Simulation summary

amorphous phase of In-Ga-Zn-O with 5:1:3 cation stoichiometry, O atom (bonded to 3 Zn; to 1 In and 3 Zn without the defect; 2.00 Å from the defect) at interstitial H (charge -1; as a hydroxyl; nearest metals Zn at 2.4 Å, Zn at 2.5 Å, In at 2.7 Å, In at 3.0 Å and Zn at 3.1 Å)
functional: DFT-r2SCAN
remark: not checked against measurements; a learned potential made the glass; it may ionize in a larger cell; metals trap two of the electrons, and in HSE06 such forms are almost never as stable as charge +1; without the cell's charged background, about 0.2 eV higher per unit of positive charge; with the core hole its sign may differ
initial-state O 1s core-level shift (CLS) from the mean O binding energy in the defect-free film: -0.45 eV
initial-state chemical shift of the O 1s XPS binding energy from the same atom's defect-free value: 0.11 eV

amorphous phase of In-Ga-Zn-O with 2:1:3 cation stoichiometry, O atom (bonded to 1 In and 3 Zn; 3.45 Å from the defect) at interstitial H (charge +1; as a hydroxyl; nearest metals Ga at 2.4 Å, In at 2.5 Å, Zn at 2.6 Å, Zn at 2.7 Å and In at 3.2 Å)
functional: DFT-r2SCAN
remark: not checked against measurements; a learned potential made the glass; includes a lasting rearrangement of the glass; without the cell's charged background, about 0.2 eV higher per unit of positive charge; with the core hole its sign may differ
initial-state O 1s core-level shift (CLS) from the mean O binding energy in the defect-free film: -0.35 eV
initial-state chemical shift of the O 1s XPS binding energy from the same atom's defect-free value: 0.10 eV

Ga₂O₃ in the amorphous phase, O atom (bonded to 3 Ga; 3.01 Å from the defect) at interstitial H (charge -1; as a hydroxyl; nearest metals Ga at 2.3 Å, Ga at 2.3 Å, Ga at 2.4 Å, Ga at 2.5 Å and Ga at 2.9 Å)
functional: DFT-r2SCAN
remark: not checked against measurements; a learned potential made the glass; metals trap two of the electrons; includes a lasting rearrangement of the glass; without the cell's charged background, about 0.2 eV higher per unit of positive charge; with the core hole its sign may differ
initial-state O 1s core-level shift (CLS) from the mean O binding energy in the defect-free film: 0.43 eV
initial-state chemical shift of the O 1s XPS binding energy from the same atom's defect-free value: 0.03 eV

amorphous In-Ga mixed oxide with a molar In-to-Ga ratio of 2:1, O atom (bonded to 2 In and 1 Ga; 2.93 Å from the defect) at an O vacancy holding one H (charge -1; as H on metal; the missing O was bonded to 2 In and 2 Ga; nearest metals In at 1.9 Å, Ga at 1.9 Å, Ga at 2.1 Å, In at 2.6 Å and Ga at 3.5 Å)
functional: DFT-r2SCAN
remark: not checked against measurements; a learned potential made the glass; metals trap two of the electrons, and in HSE06 such forms are almost never as stable as charge +1; without the cell's charged background, about 0.2 eV higher per unit of positive charge; with the core hole its sign may differ
initial-state O 1s core-level shift (CLS) from the mean O binding energy in the defect-free film: 0.22 eV
initial-state chemical shift of the O 1s XPS binding energy from the same atom's defect-free value: -0.15 eV